SrIn2Se4 (I422) / r2SCAN+rVV10 / volume per atom 28.9 Å³ per atom
MnAl2O4 (Imma) / r2SCAN+U+rVV10 / volume per atom 9.8 Å³ per atom
FeSb2O6 (P42/mnm) / r2SCAN+U / volume per atom 11.5 Å³ per atom
CsNa2MnO4 (I-42m) / r2SCAN+U / volume per atom 16.5 Å³ per atom